First-principles data

Crystal, Space group, Functional, net magnetic moment μ [μB/atom]
BiCTi3, "Pm-3m, no. 221", OFR2, 0.00